At the r2SCAN+D4 level, CsV3TeSe2 (P21/m) shows a total magnetic moment per atom of 0.32 μB/atom.
According to r²SCAN, Al2B (P-1) has a density ρ of 2.76 g/cm^3, a cohesive energy Ec of 4.43 eV/atom and a DOS at the Fermi level of 0.265 per eV per atom.
According to r²SCAN, YGa3N4 (P63/mmc) has a calculated band gap of 0.88 eV.
According to r²SCAN, rhombohedral Y2Fe17N3 (R-3m) has a maximum magnetic moment on an individual atom of 3.01 μ_B, a magnetic polarization J of 1.88 T, an abs(P(EF)) of 10 % and a magnetic energy difference ΔE = E_other − EFM (lowest-energy other order) of 158 meV per magnetic atom. Measurements on Y2Fe17N3 (phase not stated) find a saturation magnetisation of 1.46 T (298 K).
According to r²SCAN, PbCu2O2 (C2/c) has a formation energy of -0.79 eV/atom.
According to r²SCAN, Sm6Fe2Ga (Immm) has an incompressibility of 48 GPa.
At the GGA-PBEsol level, Mg2NiRh5Si2 (P4/mbm) shows a maximum magnetic moment on an individual atom of 0.72 μ_B, a magnetic polarization J of 0.10 T, an abs(P(EF)) of 50 % and a magnetic energy difference ΔE = E_other − EFM (lowest-energy other order) of 10 meV per magnetic atom.
At the r²SCAN level, the (102) surface of Li4Mn(PO4)P (P-421m) shows a specific surface energy of 0.78 J/m².
At the r2SCAN+DMFT at 600 K level, MnV11N6H2 (Pm) (double counting: following, bands: r2scan, kelvin: 600) shows a magnetic-ion character at the poorer band edge in DMFT, set to 0 if gapless or if a wide band determines the gap of 0.00 %.
According to r²SCAN, Cu3AlO6 (R3) has a modulus of elasticity in shear of 110 GPa and an E-modulus of 282 GPa.
At the r²SCAN level, FeCoAl3 (P2/m) shows a density ρ of 5.18 g/cm^3, a formation energy ΔEcp relative to the most competing phases of 73 meV/atom, a cohesive energy Ec of 4.33 eV/atom and a DOS at the Fermi level of 0.44 per eV per atom.
At the r²SCAN level, Sr2FeAuS4 (P4/mmm) shows a total magnetic moment per atom of 0.00 μB/atom.
At the r²SCAN level, the (131) surface of MnPd4H (Cmmm) shows a specific surface energy of 1.47 J/m².
At the r2SCAN+rVV10 level, N2O5 (P63/mmc) shows a density ρ of 1.78 g/cm^3 and a cohesive energy Ec of 3.48 eV/atom. In the lab, N2O5 (solid, P63/mmc) shows a density of 2000 kg/m³ (298 K).
At the r2SCAN+rVV10 level, Nb4P3N (P-6m2) shows a formation energy of -1.11 eV/atom.
According to r²SCAN, Fe3CoCuAl5 (Pm) has a modulus of elasticity in shear of 80 GPa and an E-modulus of 198 GPa.